Simulation summary

Within harmonic transition-state theory on r²SCAN+rVV10//rev-vdW-DF2, the reaction MoO2(acac)2* → MoO(acac)2* + O* on Mo(110) precovered with 9.1 O per nm² (1.75 nm² cell, acac: acetylacetonate) (remark: the same calculation in rev-vdW-DF2 missed its lab check on clean surfaces' barriers; the saddle is mainly another motion than the bond's breaking; may be too fast, as any rise to the separated fragments isn't counted) is found to have a log10 of the forward rate constant in s⁻¹ at 200 °C of 8.3, a log10 of the forward rate constant in s⁻¹ at 300 °C of 9.1, a log10 of the forward rate constant in s⁻¹ at 400 °C of 9.7 and a common logarithm of the reaction probability per surface collision from the gas phase at 300 °C, layer blocking not included of 0.0. Within DD-r²SCAN, the (H_i + Pd_Si) complex in diamond cubic Si (#227) (in its lowest form at each charge) is found to have a P_min (q = 0), lowest principal value of the elastic dipole tensor Pij (P > 0 for expansion) of -7.8 eV, a middle principal value of the elastic dipole tensor Pij at q = 0 (positive = expands the crystal) of 1.2 eV and a highest principal component of the elastic dipole tensor, P_max (charge state 0, positive for expansion of the host) of 8.5 eV. the gas-phase abstraction NbH3Cp2 + CH3 → NbH2Cp2 + CH4 was studied in PW6B95-D3(BJ)//ωB97X-D3(BJ) (remark: the same calculation in ωB97M-V missed its lab check on transition metals' reaction enthalpies), where its enthalpy of reaction at 298 K equals -185.8 kJ mol⁻¹. A Ga dangling bond (backed by two As and one O) with added Cl (charge 0; 0.2 Å into the GaAs from the interface; nearest its centre are Cl at 1.1 Å, Ga at 1.1 Å and O at 2.4 Å) in a stack of Al2O3-covered, gallium-terminated GaAs(001) was studied in PBEsol on HSE06 geometries (remark: atoms' shifts narrowly missed their lab check; one small model of the interface), where its defect-induced initial-state ΔEB(Ga 2p) for one atom at a distance of 1.1 Å from the defect center equals 0.35 eV, its defect-induced initial-state ΔEB(O 1s) for one atom at a distance of 2.4 Å from the defect center equals 0.21 eV, its defect-induced initial-state ΔEB(As 3d) for one atom at a distance of 2.7 Å from the defect center equals 0.05 eV, its defect-induced initial-state ΔEB(As 3d) for one atom at a distance of 3.0 Å from the defect center equals 0.10 eV, its defect-induced initial-state ΔEB(Al 2p) for one atom at a distance of 3.3 Å from the defect center equals 0.09 eV and its defect-induced initial-state ΔEB(O 1s) for one atom at a distance of 3.3 Å from the defect center equals -0.09 eV. Within rev-vdW-DF2 on r²SCAN+rVV10 geometries, the reaction Si-CH3 + HBr → Si-Br + CH4 of one molecule with one Si-CH3 bond in porous OSG (SiCOH) with CH3/Si = 2/3 (Si27C18O45H54 cell) (at one 1.84 Å bond picked for a low transition state, with the attacked Si bonded to 3 O and 1 C, and the leaving C to 3 H and 1 Si at angles of 111°, 111° and 112° to the bond) (remark: not checked against measurements; the glass is a bond-switching model) is found to have an E(pre-reaction complex) − E(empty glass) − E(free molecule) of -0.44 eV. Within r²SCAN on HSE06 geometries, a Co_Al center in wurtzite AlN (#186) (charge -1, spin 3/2, about C3v symmetry, nucleus: Co with 4 N at 2.02 to 2.03 Å, part of the defect and with the most spin) is found to have an atomic spin population (Voronoi partitioning) of 2.544 electrons. An O atom (bonded to 4 In; 3.18 Å from the defect) at an O vacancy with one H 2.6 Å away (charge -1; as H on metal; the missing O was bonded to 2 In and 1 Ga; the metals nearest to the vacant site are In at 1.4 Å, In at 1.9 Å, Ga at 2.2 Å, In at 3.4 Å and In at 3.4 Å) in a-InGaO (In:Ga = 2:1) was studied in r2SCAN (remark: not checked against measurements; a learned potential made the glass; metals trap two of the electrons, and in HSE06 such forms are almost never as stable as charge +1; without the cell's charged background, about 0.2 eV higher per unit of positive charge; with the core hole its sign may differ), where its ΔEB(O 1s, initial state) with respect to the pristine-film O average equals -0.54 eV and its initial-state oxygen 1s core-electron binding energy minus that of the same atom without the defect equals -0.35 eV. The (Va_O + Sn_Ga) complex in β-Ga2O3 (#12) (on the Ga site with 6 O neighbours at a mean 2.00 Å and the O site with 4 Ga neighbours at a mean 2.01 Å, net spin 1 μB at charge +2 and 0 μB at charge +1, in a metastable form at charge +2 and +1) was studied in DD-r²SCAN (remark: one charge is never the lowest (negative U); the pair isn't bound at some charges; from an extrapolated curve; such barriers missed their lab check, and real ones can be far lower), where its Eb,n (classical, CC diagram, q = +2 before capture) equals 0.34 eV. Within r2SCAN, ZrO2 (Pca21) (polar orthorhombic structure, axes b < c < a, in shear on (110) along [001], other stresses relaxed) (remark: past the peak, where the crystal may have given way) is found to have a strain energy at 8.3% shear strain of 19.3 meV atom⁻¹. the formation of HCO* and OH* from HCOOH* on ruthenium (0001) precovered with C2H5 at an areal density of 4.9 × 10¹⁴ cm⁻² (1.02 nm² cell) was studied in harmonic transition-state theory on optB88-vdW//rev-vdW-DF2 (remark: the same calculation in rev-vdW-DF2 missed its lab check on clean surfaces' barriers; the layer has a lower arrangement that the search missed; the search may have missed a lower arrangement of the layer), where its log10 of the forward rate constant in s⁻¹ at 200 °C equals 9.6, its log10 of the forward rate constant in s⁻¹ at 300 °C equals 10.1, its log10 of the forward rate constant in s⁻¹ at 400 °C equals 10.4 and its common logarithm of the rate constant of the back reaction in s⁻¹ per site, at 300 °C and unit coverages equals 7.0. Within rev-vdW-DF2, a 6-layer stack of BN in Ab Bc Ca Bc Ca Bc stacking (sites lettered from the bottom, anions in capitals) (remark: not checked against measurements; this method probably binds layers somewhat too strongly) is found to have a per-interface interlayer cohesive energy of 21.42 meV/Å². Within RPBE//rev-vdW-DF2, the reaction AlH2(Cp)* → AlH(Cp)* + H* on Al/Cu-terminated η2-CuAl(001) (axes b < c < a) (remark: this method puts whole depositions too far uphill) is found to have a reaction energy at infinite separation of the adsorbed species of 0.21 eV. Within r²SCAN+rVV10, an N atom (bonded to 2 C and Ta; one of 3 alike) of intact adsorbed Ta(NMe2)5 on uncovered, distorted (100) face of TaN in its cubic phase (coverage 0.65 per nm²) (remark: the thin slab distorts; the surface is metastable, as it has a lower form; partly dissociated, with a bond stretched by over 18%) is found to have a length of the N–C bond of 1.45 Å, a length of the N–Ta bond of 2.05 Å and a vertical position with respect to the top non-H surface atom prior to adsorption of 4.2 Å. Within a collision-limit estimate on CCSD(T)//PBE0-D3(BJ), the gas-phase reaction [CaMe2]2 → 2 CaMe2 (remark: not checked against measurements) is found to have a log10 of the upper limit to the high-pressure-limit rate constant (s⁻¹) at 200 °C of -5.1, a log10 of the upper limit to the high-pressure-limit rate constant (s⁻¹) at 300 °C of -0.9 and a log10 of the upper limit to the high-pressure-limit rate constant (s⁻¹) at 400 °C of 2.1. gaseous Sn(OH)4 (name: tetrahydroxotin) was studied in binary-encounter-Bethe (BEB) theory on G0W0 levels//ωB97X-D3(BJ) (remark: not checked against measurements), where its total electron impact ionisation cross-section at 200 eV equals 9.45 Å², its total electron impact ionisation cross-section at 500 eV equals 5.82 Å² and its total electron impact ionisation cross-section at 1000 eV equals 3.60 Å². the reaction CH4* → CH3* + H* on Si-terminated C54-TiSi2(111) precovered with 10.3 CH3 per nm² (1.36 nm² cell) was studied in harmonic transition-state theory on rev-vdW-DF2 (remark: this method missed its lab check on clean surfaces' barriers; the layer has a lower arrangement that the search missed; the barrier may be too high, as the path starts above the reactants' lowest state; the surface itself rearranges; counts from the reactant's rearranged layer; the top may be too high, as its layer is in a higher form than the reactant's; may include a further rebuilding of the surface), where its common logarithm of the reaction probability per surface collision from the gas phase at 300 °C, layer blocking not included equals -29.5. Within r²SCAN-D4/SMD//B3LYP-D4 with no outer waters, the aqueous conversion of [La(C4H3O6)(H2O)6] (tricapped trigonal prismatic, singlet, ligand bound by 1 alcohol O, 1 alcohol OH and 1 carboxyl O, protonated at coordinated alcohol O) to [La(C4H3O6)(H2O)4] (capped trigonal prismatic, singlet, ligand bound by 1 alcohol O, 1 alcohol OH and 1 carboxyl O, protonated at coordinated alcohol O) (balanced by liquid water; ligand, in any protonation state: L-tartrate) (remark: not checked against measurements) is found to have a ΔG° at 25 °C of 5.1 kJ mol⁻¹. An ordered monolayer of the silanetriol C11H24O3Si (O-H* + R-Si(OH)3 → O-Si(OH)2R* + H2O, R = undec-10-enyl) on 4H-SiC(0001), with one OH on each top Si atom (4.88 molecules per nm², 2 per cell) was studied in r²SCAN+rVV10 on rev-vdW-DF2 geometries (remark: not checked against measurements; on the hexagonally stacked one of this polytype's two terraces; the silanes aren't cross-linked), where its ΔE_rxn per molecule (vs uncoated surface + gas, negative if favourable) equals -0.72 eV. TS1 for aqueous H2O2 oxidation of the In-N bond in the InN cluster In(OH)2(H2O)-NH2 (3 further explicit waters, etchant at 1 mol/L, multistep oxidation; at this point: In-O forms and H transfer) was studied in B3LYP-D4/C-PCM, where its In–N_LG distance (LG: leaving group) equals 2.253 Å, its magnitude of the imaginary vibrational frequency equals 1014 cm-1, its incipient In–O bond length equals 2.456 Å and its angle between the forming bond and the leaving-group bond equals 83 degrees. Within harmonic transition-state theory on rev-vdW-DF2, Si3H8* → SiH3SiHSiH3* + H* on the Si-terminated CoSi2(111) surface with 3.6 CO/nm² preadsorbed (1.12 nm² cell) (remark: this method missed its lab check on clean surfaces' barriers; any barrier to entering the layer is left out) is found to have a common logarithm of the reaction probability per surface collision from the gas phase at 300 °C, layer blocking not included of -4.6. An O atom (bonded to 1 In and 2 Ga at 1.83 to 2.20 Å) in a-InGaO (In:Ga = 1:1) (defect-free, quenched sample 5) was studied in r2SCAN (remark: such values missed their lab check; a learned potential made the glass), where its ¹⁷O NMR quadrupolar coupling parameter C_Q equals 4.88 MHz and its quadrupolar asymmetry parameter ηQ equals 0.40. The etch step *Ta + *OH + HCl(g) → *Ta-Cl + H2O(g) (HCl turning OH into H2O) on amorphous Ta2O5 with 4.7 OH per nm² (1.27 nm² cell) was studied in ωB97M-V//r²SCAN+rVV10 (remark: not checked against measurements; a barrierless path may exist; a better way to the gas may need less; a higher saddle may lie on the way; one patch of a glass that a learned potential made; the saddle covers only a later part of the step; the surface is metastable, as it has a lower form), where its overall barrier including desorption (largest rise from any state to a later one) equals 1.57 eV. Within DD-PBE0 on HSE06 geometries, Si on Y's site next to Si on Y's site in cubic Y2O3 (Ia-3) (charge +1, spin 1/2, on the Y site with 6 O at a mean 2.28 Å and the Y site with 6 O at a mean 2.28 Å, about C1 symmetry, nucleus: O with 1 Si at 1.66 Å and 3 Y at 2.56 to 2.81 Å, 2.56 Å from the atom with the most spin) (remark: this charge is never the stable one) is found to have an isotropic part of the ¹⁷O hyperfine tensor of -31.9 MHz, a ¹⁷O dipolar hyperfine coupling T (A∥ = a_iso + 2T) of -1.48 MHz, a quadrupolar coupling constant χ of oxygen-17 of -3.96 MHz and an atomic spin population (Voronoi partitioning) of 0.048 electrons. Within r²SCAN ΔSCF, an O atom (neighbours Zn at 2.04 Å (which has 4 O), Ga at 2.07 Å (5 O), In at 2.17 Å (5 O), In at 2.24 Å (6 O)) in amorphous indium gallium zinc oxide with an atomic ratio of In:Ga:Zn = 1:3:6 (defect-free, quenched sample 6) (remark: not checked against measurements; a learned potential made the glass) is found to have an O 1s core-level binding energy shift relative to the O average in the defect-free film of -0.28 eV.